First-principles data

Ag1 Ge2 Pd5 (#71) was studied in r2SCAN, where its Re(ε) at 633 nm equals -5.7 and its imaginary relative permittivity (2nk) at 633 nm equals 18.

Cu1 Ga4 Ir3 Sr2 (#115) was studied in r2SCAN, where its Re(ε) at 633 nm equals -5.3 and its imaginary relative permittivity (2nk) at 633 nm equals 18.

Within r2SCAN, Ga3Al2 (Fdd2) is found to have a Re(ε) at 633 nm of -55 and an imaginary relative permittivity (2nk) at 633 nm of 24.

Within r2SCAN, Al1 Fe2 Ni9 (#123) is found to have a Re(ε) at 633 nm of -14 and an imaginary relative permittivity (2nk) at 633 nm of 33.